Simulation summary

We ran r2SCAN on Sr3Ce2HfN6 (C2/m) and found that its NN Hf–N separation is 2.29 Å, its NN Ce–N separation is 2.42 Å and its NN Sr–N separation is 2.64 Å.
When V2Pt9Au intermetallic (P4/mmm, #123) is calculated with r2SCAN, the NN V–Pt separation is 2.66 Å, the nearest-neighbour Pt–Pt distance is 2.74 Å and the NN Pt–Au separation is 2.76 Å.
We ran r²SCAN+rVV10 on C12H13CdI2N5 (P-1) and found that its NN C–H separation is 1.08 Å, its nearest-neighbour N–N distance is 1.30 Å, its NN C–N separation is 1.33 Å, its NN Cd–N separation is 2.24 Å and its NN Cd–I separation is 2.70 Å.
When Tl3(HSeO4)(SeO4) (Cm, #8) is calculated with r2SCAN, the NN H–O separation is 1.03 Å, the NN Se–O separation is 1.62 Å and the NN Tl–O separation is 2.79 Å.
When strontium manganese platinum nitride (Sr8Mn2PtN8) (C2/m, #12) is calculated with r2SCAN, the NN Mn–N separation is 1.72 Å, the NN Pt–N separation is 1.99 Å and the NN Sr–N separation is 2.50 Å.
When Co3Si2O5(OH)4 (P31m, #157) is calculated with r²SCAN+U+rVV10, the NN H–O separation is 0.96 Å, the NN Si–O separation is 1.59 Å and the NN Co–O separation is 2.03 Å.
When TiTa5Mo4 intermetallic (P4/mmm, #123) is calculated with r2SCAN, the NN Ta–Mo separation is 2.74 Å and the NN Ti–Ta separation is 2.87 Å.
We ran r2SCAN on lanthanum palladium carbide (La6Pd2C) (P21/c, #14) and found that its NN La–C separation is 2.58 Å and its NN La–Pd separation is 2.94 Å.
When Co4Ni3 intermetallic (Immm, #71) is calculated with r2SCAN, the nearest-neighbour Co–Co distance is 2.42 Å and the nearest-neighbour Ni–Ni distance is 2.42 Å.
We ran r2SCAN on Pt6AlSn intermetallic (P4/mmm, #123) and found that its NN Pt–Al separation is 2.74 Å, its nearest-neighbour Pt–Pt distance is 2.74 Å and its NN Pt–Sn separation is 2.80 Å.
We ran r2SCAN on sodium scandium fluoride (NaSc4F12) (I4/mmm, #139) and found that its NN Sc–F separation is 2.03 Å and its NN Na–F separation is 2.48 Å.
We ran r2SCAN on Cu3Au4Ga intermetallic (Cmmm, #65) and found that its nearest-neighbour Cu–Cu distance is 2.46 Å, its NN Cu–Ga separation is 2.48 Å and its NN Cu–Au separation is 2.61 Å.
When Ba4Sr5Ca2 intermetallic (C2/m, #12) is calculated with r2SCAN, the nearest-neighbour Ba–Ba distance is 4.01 Å, the nearest-neighbour Ca–Ca distance is 4.11 Å and the nearest-neighbour Sr–Sr distance is 4.11 Å.
When silver magnesium oxide (AgMg5O6) (C2/m, #12) is calculated with r2SCAN, the NN Mg–O separation is 2.01 Å and the NN Ag–O separation is 2.19 Å.
We ran r2SCAN on Ba2Ca3Si7 (P-62m) and found that its nearest-neighbour Si–Si distance is 2.37 Å, its NN Ca–Si separation is 3.07 Å and its NN Ba–Si separation is 3.45 Å.
When Co2Ni2Rh (C2/m) is calculated with r2SCAN, the nearest-neighbour Co–Co distance is 2.45 Å, the nearest-neighbour Ni–Ni distance is 2.47 Å and the NN Co–Rh separation is 2.52 Å.
We ran r2SCAN on lanthanum indium silicide (La2InSi) (Amm2, #38) and found that its NN In–Si separation is 2.75 Å and its NN La–Si separation is 3.27 Å.
We ran r2SCAN on Prussian blue analogue CsMnCr(CN)6 and found that its NN C–N separation is 1.16 Å, its NN Cr–C separation is 2.04 Å, its NN Mn–N separation is 2.20 Å and its NN Cs–N separation is 3.85 Å.
When WNiRhPt intermetallic (I-4m2, #119) is calculated with r2SCAN, the NN Ni–Rh separation is 2.68 Å, the NN W–Pt separation is 2.68 Å and the NN W–Rh separation is 2.68 Å.
We ran r2SCAN on Yb2PdGe6 (Amm2) and found that its NN Pd–Ge separation is 2.45 Å, its nearest-neighbour Ge–Ge distance is 2.47 Å and its NN Yb–Ge separation is 3.01 Å.
When sodium calcium neptunium chloride (Na2CaNpCl8) (P2/m, #10) is calculated with r²SCAN+U, the NN Np–Cl separation is 2.60 Å, the NN Ca–Cl separation is 2.62 Å and the NN Na–Cl separation is 2.68 Å.
We ran r2SCAN on Ga2Al intermetallic (C2/m, #12) and found that its nearest-neighbour Ga–Ga distance is 2.59 Å and its NN Ga–Al separation is 2.78 Å.
We ran r²SCAN+rVV10 on La4NBr5 (C2/m) and found that its NN La–N separation is 2.50 Å and its NN La–Br separation is 3.02 Å.
When TlCuPuBr6 (C2/c) is calculated with r²SCAN+U+rVV10, the NN Cu–Br separation is 2.55 Å, the NN Pu–Br separation is 2.78 Å and the NN Tl–Br separation is 3.19 Å.